Computed values

- Ba2La3P3H4 (I4/mmm, no. 139): r2SCAN with independent particles and G0W0's gap, at long wavelengths long-wave birefringence by independent particles 0.515, long-wave refractive index by independent particles 3.18